Task: estimate the GGA-PBE result for tetragonal BaMgGe(100) surface [P4/nmm, No. 129] (d_slab = 4.6 Å).
Answer: EA 1.76 eV

In experiments on SnSe2 (P-3m1), the electron affinity is 5.18 eV (n-type).
Q: What does PBE+D3(BJ) give for a free-standing 2D crystal of 1T-tin(IV) selenide [P3̄m1, No. 164] (1 monolayer)?
A: The EA is 5.20 eV.